Simulation summary

Mo thermal ALD on Mo(110) (precursor: Mo(C5H5)2H2, reactant: H₂O), doses: 10 Pa for 2 s then 100 Pa for 10 s, with 5 s purges by a mean-field microkinetic model on RPBE//rev-vdW-DF2 (worse than guessing on published processes) (remark: this model missed its lab check; the model has no sink for the precursor's carbon, so any that stays limits growth; saturation is unsure, as dense layers rebuild the surface; no growth of Mo, with solid C favoured; that may be false, as this functional puts deposition too far uphill) -> net per-cycle Mo growth at 100 °C 0.00 atoms/nm², net per-cycle Mo growth at 200 °C 0.00 atoms/nm², net per-cycle Mo growth at 300 °C 0.00 atoms/nm², net per-cycle Mo growth at 400 °C 0.057 atoms/nm²